Computed values

With DFT-LDA, we obtain for PdPt$_5$Ge$_3$ [#38] a mean distance from Pt to its 4 nearest neighbours of 2.596 Å.